DFT results

| formula | symmetry | case | functional | result |
|---|---|---|---|---|
| silicon | Fd$\bar{3}$m | ordered C-for-Si substitution (1 per 16 Si sites), F$\bar{4}$3m Si$_{15}$C simulation cell, zero net charge | RPBE | average cell edge a reduced to the host unit cell 5.367 angstrom |
| aluminum nitride | P6$_3$mc | ordered Y-for-Al substitution (1 per 4 Al sites), wurtzite, charge-neutral Al$_3$YN$_4$ supercell, space group P3m1, Y occupying entire (0001) planes | DFT (PBEsol) | average cell edge a reduced to the host unit cell 3.251 angstrom; mean cell parameter c, normalised to the host cell 5.294 angstrom |